## SrMgAg2Ga2 (P-3m1)
PET-OMAD-S (machine-learned potential) results
lowest zone-centre optic mode frequency (negative when imaginary): 62.18 cm-1

## In4PAsSb2 (R3m), pressurized to 2 GPa
HSE06 results
calculated electronic band gap: 0.00 eV

## W2TaMo3 (P2/m)
SevenNet-0 (machine-learned potential) results
remark: without LO-TO splitting
highest phonon wavenumber at q = 0 (without LO–TO splitting): 172 cm-1

## Zn2STe (P3m1), biaxially strained by +2.4% in the (11-20) plane
PBEsol results
atomic volume: 24.1 Å3/atom

## Re2NiSn3 (Cmmm)
SevenNet-0 (machine-learned potential) results
ω_max(Γ) of the simulation cell: 203.3 cm-1

## SrZnOTe (P6_3mc), (10-10) biaxial strain, ε∥ = +1.5%, ε⊥ = 0
r²SCAN results
εs: 11.5

## Si4GeSn3 (R3m)
r²SCAN results
lattice parameter a: 4.143 Å
c-axis length: 41.27 Å
crystallographic density Dx: 4.393 g/cm^3
mean nearest-neighbor separation: 2.497 Å
distance from tin to the closest atom in its first coordination shell: 2.563 Å
longest center-to-vertex distance in the Sn coordination polyhedron: 2.714 Å

## HfV3Si2C2 (P3m1)
PBEsol results
lowest zone-centre optic mode frequency (negative when imaginary): 106.4 cm-1
phonon-limited in-plane resistivity ρab at room temperature: 29.11 micro-ohm cm
c-axis ρe-ph at room temperature: 74.12 micro-ohm cm
electron-phonon coupling constant λ: 0.501
conduction-electron mean free path at room temperature: 5.674 nm

## TaFeNiAl (F-43m)
HSE06 results
c44: 136.9 GPa
largest atomic spin magnetic moment: 1.698 Bohr magnetons
Voigt-Reuss-Hill Poisson ratio ν_VRH: 0.259
isotropic aggregate VP: 5.810 km/s
polycrystalline transverse sound velocity: 3.316 km/s
elastic Debye temperature θD: 464.1 K

## Hg7S5SeTe (R3m)
LDA results
remark: doubtful
DOS near EF (about ±0.4 eV): 0.369 states/eV per atom

## LaMnFePb2 (I-4m2)
PBEsol results
remark: not the ground state
DOS near EF (about ±0.2 eV): 1.018 states/eV per atom
spin polarization ratio near the Fermi energy: -34.16 %
largest atomic spin magnetic moment: 3.487 Bohr magnetons

## BaZn (P4/mmm)
PBEsol results
ΔHf: -0.13 eV atom⁻¹